{"formula": "LaRh2Si2N", "sg": "I4/mmm", "xc": "r2SCAN", "mean atomic volume [Å³/atom]": 16}
{"formula": "cubic AsLiTe₂", "sg": "Fd3̄m", "xc": "r2SCAN", "mean atomic volume [Å³/atom]": 26}
{"formula": "monoclinic CK₂N₂", "sg": "C2/m", "xc": "HSE06+D3", "mean atomic volume [Å³/atom]": 17}
{"formula": "tetragonal BaPtRa₇", "sg": "I4mm", "xc": "r2SCAN", "mean atomic volume [Å³/atom]": 66}